First-principles data

RPBE at r²SCAN's lattice run on low quartz (SiO2), germanium–oxygen defect pair (Ge_Si–O_i), C1 geometry, q = -2 finished: bond length O-Si (at the defect) = 1.678 Å